Calculated properties

Task: estimate the DFT (r2SCAN) result for Zn7S3Se4 [Imm2] (-1% biaxial strain in the (001) plane).
Answer: atomic volume 21.1 Å³/atom

Task: estimate the DFT (PBEsol) result for K2Ga2O2TeS [Pmm2].
Answer: atomic volume 22.8 Å³/atom

Q: What does rVV10 give for Sb4TeSe3Cl4 [P3m1]?
A: The atomic volume is 29.5 Å³/atom.

Q: What does hybrid DFT (HSE06) give for Ag1 Cu2 F8 Sc1 [#82] (ε_biax = +3.6% in the (001) plane)?
A: The atomic volume is 12.9 Å³/atom.

Task: estimate the MACE-MPA-0 (machine-learned potential) result for SrPbMo2O8 [I-4] (+1.6% uniaxial strain along [001]).
Answer: atomic volume 15.7 Å³/atom

Task: estimate the SevenNet-0 (machine-learned potential) result for La1 Lu1 Mg2 [#225].
Answer: atomic volume 28.4 Å³/atom

Task: estimate the MACE-MPA-0 (machine-learned potential) result for Mn4 Pt3 [#146] (10 GPa) (remark: not the ground state).
Answer: atomic volume 13.6 Å³/atom

Task: estimate the DFT (PBEsol) result for Fe2 In1 Ti1 [#123].
Answer: atomic volume 13.5 Å³/atom